Formula  Theory  Remark  Defect segregation energy with respect to bulk NiSi (negative = bound) [eV]
diffusion of the pair of substitutional Al and a vacancy on Ni sites along the (110) twin boundary in MnP-type NiSi  PBEsol  not checked against measurements  -1.02